Simulation summary

Crystal & Symmetry & Case & Theory & Result \\
\hline
orthorhombic Sc4BiSb3 & Cmmm, no. 65 & - & LDA & electronic DOS in a window of about ±0.2 eV centered on the Fermi energy 0.194 states/eV per atom \\
trigonal PtRh2 & P-3m1, no. 164 & with the lattice vectors of PtPd2 & HSE & electronic DOS in a window of about ±0.2 eV centered on the Fermi energy 1.143 states/eV per atom; mean carrier speed at the Fermi energy 4.756 10⁵ m/s \\